{"compound": "Pb2SnZnSe4", "space_group": "P4/mmm, No. 123", "system": "at the lattice parameters of Pb2SnZnS4", "method": "DFT (r2SCAN)", "average nearest-neighbor distance [angstrom]": 2.742, "mean distance between the Se site and its first-shell neighbors [angstrom]": 2.849}